DFT results

When Ag2TiGeO5 [Cmc21] is calculated with r²SCAN, the electrons per atom (filled shells, Ge 4p) is 0.9, the band centre from the valence band top (filled shells, Ge 4p) is -5.39 eV, the electrons per atom (filled shells, O 2p) is 5.0 and the band centre from the valence band top (filled shells, O 2p) is -3.40 eV.

We ran r²SCAN on SnLaCa$_2$O [P4/mmm] and found that its reflectance (450 nm) is 42 %, its reflectance (550 nm) is 39 %, its reflectance (633 nm) is 34 % and its reflectance (650 nm) is 32 %.